DFT-r2SCAN predicts that the (111) surface of Zr2N [P42/mnm] has a surface energy σ of 2.0 J/m².
DFT-r2SCAN predicts that orthorhombic Sc2TaN3 [Pnma, no. 62] has a total magnetic moment per atom of 0.0 μ_B/atom.
band alignment in G0W0 (on r²SCAN's bands) gives the (0001) face of trigonal Bi2Sn2S5 [P-3m1, no. 164] a quasiparticle ionisation energy (IE) from G_0W_0 of 6.26 eV and a depth of the G0W0 conduction band minimum below the vacuum level at the most stable surface of 5.44 eV.
r²SCAN+rVV10 gives the (30-2) face of monoclinic Li2B2Se5 [C2/c, no. 15] a surface energy σ of 0.5 J/m².
G0W0 with spin-orbit coupling gives tetragonal SrZnSe2 [I-42d, no. 122] a calculated band gap of 2.7 eV.
DFT-r2SCAN gives tetragonal ZrPdCu [I4mm, no. 107] a total magnetic moment per atom of 0.0 μ_B/atom.
DFT-r2SCAN predicts that a neutral S vacancy in Mg3ZnS4 [P-43m] (S-rich) has a formation energy of 4.5 eV.
r²SCAN+rVV10 gives tetragonal CdZn4Te4S [I-4, no. 82] a ρ of 5.60 g/cm³, an energy above the convex hull of competing phases of 34 meV atom⁻¹ and a cohesive energy Ec of 2.70 eV per atom.
DFT-r2SCAN gives an interstitial He atom in cubic ordered W0.25Mo0.75 [Fm-3m, no. 225] a change in cell volume induced by one extra helium atom of 6.1 Å3 and a Δμ_tot of the cell upon incorporation of a single He atom of 0.00 μ_B.
DFT-r2SCAN predicts that hausmannite (Mn3O4) has a ρ of 4.88 g/cm³, an energy above the convex hull of competing phases of -55 meV atom⁻¹ and a cohesive energy Ec of 5.09 eV per atom. In experiments on it, the density is 4.84 g/cm³ (hausmannite, given as specific gravity) and the cohesive energy is 3226.6 kJ/mol, or 4.7774 eV per atom (298 K).
DFT-r2SCAN predicts that tetragonal Hf2NbTl [P4/mmm, no. 123] has a formation energy per atom of 0.0 eV per atom.
r²SCAN+rVV10 predicts that monoclinic ordered Sc0.25Ga0.75N [Cm, no. 8] has a B0 of 181 GPa.